Simulation summary

tetragonal HgBeSe2 (#122) by DFT (r2SCAN) => r2SCAN electronic dielectric constant 7.87
tetragonal AgUF6 (#84) by r²SCAN+U => mean atomic volume 14.6 Å³/atom
ZnPtO3 (R3c) by DFT (r2SCAN) => magnetic moment per atom 0.00 μ_B/atom
orthorhombic Y2AsO (#59) by DFT (r2SCAN) => optical transmission window width above the lowest-energy plasmon 0.03 eV, width of the hyperbolic energy window 0.48 eV, chroma 5, L* 58.4, a* -5, b* component in CIE L*a*b* color space -1